First-principles data

Cu5NiF8 (space group R-3m) by PBE+U => largest spin moment on one atom 1.830 μB
LiNbO3-type FeTiO3, under biaxial strain of +2.25% in the (0001) plane by LDA => largest spin moment on one atom 3.373 μB [lab value: unstrained FeTiO3 (ilmenite, R-3): ordered moment = 4 μB (for Fe)]
ReSTe, sheet, at the lattice parameters of NbSTe by PBEsol (remark: doubtful) => largest spin moment on one atom 0.082 μB
MnSeO3F (space group P21/c) by r²SCAN => largest spin moment on one atom 3.780 μB
α-chromium(III) oxide by PBE => largest spin moment on one atom 2.814 μB [lab value: ordered moment = 2.8 μB (corundum, for Cr, neutron diffraction)]
stannite-type CFTSe by HSE03 => largest spin moment on one atom 3.340 μB
Mn2CaTe3 (space group P-3m1) by r²SCAN (remark: not the ground state) => largest spin moment on one atom 4.464 μB
Sr2ZrRuO6 (space group P4/mmm), at 10 GPa by PBE => largest spin moment on one atom 1.297 μB
HfVS2Se2, sheet by HSE06 => largest spin moment on one atom 1.538 μB
VTi3O8 (space group Cmmm) by WC => largest spin moment on one atom 0.739 μB
Mn9LaP4 (space group I4/mcm) by PBE => largest spin moment on one atom 1.020 μB
V12Ca2As4P3 (space group P-6) by PBE => largest spin moment on one atom 0.000 μB